Calculated properties

intermediate of the gas-phase ligand exchange Nb(N(CH3)2)5 + AlH(CH3)2 → NbH(N(CH3)2)4 + Al(N(CH3)2)(CH3)2, singlet, with both the old and the new bonds
functional: ωB97X-D3(BJ)
entropy relative to the separated reactants at 298 K and 1 bar: -214.4 J/(mol K)
length of the additional Nb-Al bond between the two reactants: 2.93 angstrom
Mayer bond order (MBO) of the additional Nb–Al bond linking the reactants: 0.13
Hirshfeld group charge Q of the atoms originating from the first reactant: 0.19 e

MoH on the Mo/Si-terminated (110) surface of tetragonal MoSi2
functional: RPBE//rev-vdW-DF2
remark: the same calculation in rev-vdW-DF2 missed its lab check
formation energy with respect to solid Mo and gas-phase H2: 1.38 eV

amorphous mixed oxide of indium, gallium and zinc in the atomic proportions 3:1:1, O atom (bonded to 2 In and 1 Zn; 3.91 Å from the defect) at an O vacancy with one H 3.9 Å away (charge +1; as H on metal; the missing O was bonded to 1 In and 3 Zn; the metals nearest to the vacant site are Zn at 2.0 Å, Zn at 2.1 Å, Zn at 2.4 Å, In at 2.5 Å and In at 3.0 Å)
functional: r2SCAN
remark: not checked against measurements; a learned potential made the glass; without the cell's charged background, about 0.2 eV higher per unit of positive charge; with the core hole its sign may differ
initial-state O 1s core-level binding energy shift relative to the O average in the defect-free film: -0.06 eV
initial-state ΔBE(O 1s) vs. the same atom without the defect: 0.06 eV

amorphous In-Ga-O with In:Ga = 2:1, O atom (bonded to 2 In and 1 Ga; to 3 In and 1 Ga without the defect; 2.72 Å from the defect) at an O vacancy (charge +2; the missing O was bonded to 4 In; nearest metals In at 2.2 Å, In at 2.4 Å, In at 2.6 Å, In at 2.7 Å and In at 3.5 Å)
functional: LAK on r2SCAN geometries
remark: such values missed their lab check; a learned potential made the glass
nuclear quadrupole coupling constant C_Q of ¹⁷O: -3.41 MHz

AlH(CH3) on the Al/Ni-terminated NiAl(110) surface at an initial Ni adatom coverage of 22.4 nm⁻², 0.94 nm² cell
functional: rev-vdW-DF2
remark: this method missed its lab check on clean surfaces; an adsorbed state may be short-lived
formation energy with respect to solid Al and gas-phase CH4: -1.27 eV
shift in adsorption energy vs. the clean surface (positive if weaker): -0.78 eV

pristine (0001) facet of Ru, ordered monolayer of the thiol C18H38S (R-SH → RS* + ½ H2, R = octadecyl), 4.54 molecules per nm², 2 per cell
functional: optB88-vdW on rev-vdW-DF2 geometries
remark: this kind of calculation missed its lab check; such changes were mostly too negative; noisy by about 0.05 eV
change in work function after coating (Δφ): -1.89 eV

alpha-Al2O3 (space group R-3c), Na on Al's site, net spin 3 μB at charge +1 and 2 μB at charge 0
functional: r2SCAN
remark: the spin is unsure; this method missed its lab check
(+/0) defect level above the top of the valence band: 0.22 eV
(+/0) defect level below the bottom of the conduction band: 6.93 eV

alpha-Ga2O3 (space group R-3c), interstitial Si, charge +4, no free-carrier scattering, 1e20 defects/cm³
functional: r2SCAN + T-matrix and Boltzmann transport
remark: this method missed its lab check on dopants that give free carriers; the defect's scattering is probably a little low
average phonon-defect scattering rate at 1.5 THz: 13 ns⁻¹
average phonon-defect scattering rate at 2 THz: 43 ns⁻¹
average phonon-defect scattering rate at 3 THz: 290 ns⁻¹
average phonon-defect scattering rate at 4 THz: 200 ns⁻¹
average phonon-defect scattering rate at 6 THz: 200 ns⁻¹
average phonon-defect scattering rate at 8 THz: 260 ns⁻¹

CoSi2(111) (Si/Co/Si trilayer termination) + 16.4 O/nm² (adsorbed on the bare surface), 1.10 nm² cell
functional: r2SCAN+rVV10
remark: a rebuilt layer, which a real surface needn't reach; the slab may be too thin
surface work function: 5.40 eV
work function change relative to the unmodified surface: 0.07 eV

amorphous In-Ga-Zn oxide (In:Ga:Zn = 1:1:2), O atom (bonded to 1 In, 1 Ga and 2 Zn; 3.85 Å from the defect) at an O vacancy with one H 3.4 Å away (charge -1; as H on metal; the missing O was bonded to 1 Ga and 3 Zn; the metals nearest to the vacant site are Zn at 1.5 Å, Ga at 1.6 Å, Zn at 2.8 Å, Zn at 3.3 Å and Zn at 3.4 Å)
functional: LAK on r2SCAN geometries
remark: such values missed their lab check; a learned potential made the glass; metals trap two of the electrons, and in HSE06 such forms are almost never as stable as charge +1
nuclear quadrupole coupling constant C_Q of ¹⁷O: -3.19 MHz

alpha-Ge, Hg_Ge, at the measured lattice, charge -1, spin 1/2, about Cs symmetry
functional: DD-PBE0 on HSE06 geometries
remark: probably depends on the cell's size; sensitive to the k-mesh
total spin population on the Ge atoms: 0.92 electrons
total spin population on the Hg atoms: 0.08 electrons

1T-HfS2, Co_Hf
functional: r2SCAN+rVV10
shortest Co–S separation, defect charge 0: 2.31 angstrom
Δr(Co) from the lattice site, q = 0: 0.05 angstrom
shortest Co–S separation, defect charge -1: 2.36 angstrom
Δr(Co) from the lattice site, q = -1: 0.00 angstrom

monoclinic HfO2, La_Hf-Cu_i complex, net spin 1 μB at charge -1 and 0 μB at charge -2
functional: HISS + one-dimensional multiphonon theory with HSE06 coupling
remark: one charge is never the lowest (negative U); such values missed their lab check badly, and real capture can be far faster
direct NMP electron capture cross section, 300 K, charge state -1: 2.8e-16 cm²

P42/nmc-phase HfO2 whose cation sites are 6.25% Sc and whose anion sites are 3.12% H, stress-free, one quasi-random Hf30Sc2O62H2 cell
functional: HSE06
remark: not checked against measurements; the cell is held, and may deform if free
mean optical dielectric constant: 4.45

pristine m-WO3(001), ordered monolayer of the phosphonic acid C7H9O3P (R-PO(OH)2 → RPO3H* + H*, R = benzyl, H* on a surface anion), 3.69 molecules per nm², 2 per cell
functional: rev-vdW-DF2
remark: this kind of calculation missed its lab check; such changes were mostly too negative; protons moved, so the layer isn't quite the equation's product
coating-induced vacuum level shift without band bending: -1.79 eV

amorphous Ga-Zn-O with Ga:Zn = 5:1, mean spectrum of 8 random O atoms, defect-free, quenched sample 2, 1 eV broadening, energy scale calibrated to ZnO's measured peak
functional: r2SCAN with half a core hole
remark: not checked against measurements; a learned potential made the glass
O K-edge XAS cross section at the maximum of the sole peak: 1.03 Mb

monolayer HfS2 on a polar monolayer of CuGaP2Se6, √3×√3 on 1×1 cells, rotated by 30°, the polar layer strained to fit, the polar layer's dipole away from HfS2, which lies on its side without the Cu
functional: rev-vdW-DF2
remark: not checked against measurements; sensitive to the choice of valence shells
energy per unit area required to separate the layers: 19.04 meV/Å²
interlayer spacing d (between the facing atomic planes): 3.080 angstrom

the gas-phase ligand exchange WH2Br3 + AlH3 → WH3Br2 + AlH2Br
functional: r2SCAN-D4//ωB97X-D3(BJ)
remark: not checked against measurements; strong spin-orbit coupling is left out
enthalpy change of the reaction at 298 K: -43.7 kJ mol⁻¹

complex of one nitrogen vacancy and 2 fluorine atoms near the interface of Si2N2O on Si(001), 0.2 Å into the Si from interface 1
functional: HSE06
remark: one site in one model; one charge is only metastable; includes a wider rearrangement of the stack; this method missed its lab check
thermodynamic transition level ε(+1/0) relative to the Si valence band maximum: 1.20 eV
thermodynamic transition level ε(0/-1) relative to the Si valence band maximum: 1.51 eV

reaction ZrI* + H* → Zr* + HI* on Al-terminated D023-ZrAl3(110)
functional: harmonic transition-state theory on rev-vdW-DF2
remark: this method missed its lab check on barriers; no saddle was found on the path
log10 k_fwd (s⁻¹ per site, unit coverages) at 200 °C: -13.0
log10 k_fwd (s⁻¹ per site, unit coverages) at 300 °C: -8.2
log10 k_fwd (s⁻¹ per site, unit coverages) at 400 °C: -4.8
log10 of the reverse rate coefficient in s⁻¹ per surface site at 300 °C, for unit coverages of the reacting species: 12.8

alpha-quartz SiO2, Zr_Si-O_i complex, charge +1, spin 1/2, about C1 symmetry, nucleus: Si with 4 O at 1.60 to 1.63 Å, 4.16 Å from the atom with the most spin
functional: PBEsol on HSE06 geometries
Voronoi spin population of the atom: 0.000 electrons

AlN (10-10) face with all top aluminum sites singly occupied by OH and all top nitrogen sites singly occupied by hydrogen, Al atom (bonded to 3 C, and to O of the surface) of intact adsorbed AlMe3, coverage 1.08 per nm²
functional: r2SCAN ΔSCF on r2SCAN+rVV10 geometries
remark: its lab check passed, but had no case like this; the surface is metastable, as it has a lower form
ΔBE(Al 2p3/2) vs. the substrate peak: -1.44 eV
Al 2p3/2 BE shift from the substrate line (initial-state part only): -2.12 eV
final-state (screening) contribution to the Al 2p3/2 binding energy shift from the substrate line: 0.68 eV

cubic ordered Ga0.875Al0.125As (space group F-43m), Mn_i, an ordered alloy
functional: r2SCAN with HSE06 band edges
remark: a lower state may be missing
no-phonon line energy for hole trapping by the defect in charge state +1: 0.94 eV
E_rel (h⁺ capture at q = +1): 0.51 eV
emission bandwidth at 300 K for hole capture by a center of charge +1: 0.39 eV

reaction Ti(CH3)2Cp2* + H* → Ti(CH3)2(Cp)* + CpH* on Si-terminated TiSi(210) (axes b < c < a)
functional: r2SCAN+rVV10//rev-vdW-DF2
remark: this method puts whole depositions too far uphill
reaction energy with each species adsorbed separately: -0.43 eV